LAK gives tetragonal La₃FeAl₂O₉ (P4/mmm) a D(E) averaged from about 0.4 eV below to about 0.4 eV above EF of 0.054 states/eV per atom and a spin polarization near the Fermi level of -36.27 %.

LDA gives monoclinic ordered CoGe₁.₇₅Si₀.₂₅ (C2) (-1.5% axial strain in the [100] direction) a D(E) averaged from about 0.4 eV below to about 0.4 eV above EF of 0.432 states/eV per atom.

optB88-vdW predicts that hexagonal YPt₄B (P6/mmm) (constrained to the YNi₄B lattice) has a D(E) averaged from about 0.4 eV below to about 0.4 eV above EF of 0.283 states/eV per atom.

WC predicts that orthorhombic Ta₃WS₈ (Cmmm) has a D(E) averaged from about 0.4 eV below to about 0.4 eV above EF of 0.534 states/eV per atom.

r²SCAN+SOC predicts that HfZr2Ta3N6 (Pmm2) (-1% biaxial strain in the (010) plane) has a D(E) averaged from about 0.4 eV below to about 0.4 eV above EF of 0.350 states/eV per atom.

RPBE gives TiMo2N3 (P-3m1) a D(E) averaged from about 0.4 eV below to about 0.4 eV above EF of 0.402 states/eV per atom.

PBEsol predicts that GdFeO3-type LaVO₃ (under biaxial strain of +1% in the (001) plane) has a D(E) averaged from about 0.4 eV below to about 0.4 eV above EF of 0.493 states/eV per atom, a spin polarization near the Fermi level of 96.73 % and a maximum spin magnetic moment on a single atom of 1.723 Bohr magnetons. Measurements on unstrained LaVO3 (Pnma) find an ordered moment of 1.2 μB (for V).

LDA predicts that Fe5B2Si (I4/mcm) (-1.6% biaxial strain in the (001) plane) has a D(E) averaged from about 0.4 eV below to about 0.4 eV above EF of 0.914 states/eV per atom, a spin polarization near the Fermi level of -40.27 % and a maximum spin magnetic moment on a single atom of 1.840 Bohr magnetons.

MS2 predicts that cubic Sn (Pm3̄m) has a D(E) averaged from about 0.4 eV below to about 0.4 eV above EF of 0.556 states/eV per atom.

optB88-vdW predicts that WMoTe4 (P21/m) (+2.4% biaxial strain in the (001) plane, other dimensions held) has a D(E) averaged from about 0.4 eV below to about 0.4 eV above EF of 0.354 states/eV per atom.

r²SCAN+rVV10 gives monoclinic WRu₃O₈ (P2/m) ((001)-plane biaxial strain: +4.5%, cell clamped out of plane) (remark: doubtful: the average over energy may be far from the value at the Fermi level itself, and can even change the other way) a D(E) averaged from about 0.4 eV below to about 0.4 eV above EF of 0.611 states/eV per atom.

PBE gives GeSnSe4 (Imma) (remark: doubtful) a D(E) averaged from about 0.4 eV below to about 0.4 eV above EF of 0.270 states/eV per atom.